Al2GaAs3 (P3m1) was studied in PBE0-1/3, where its calculated Eg (direct) equals 3.216 eV.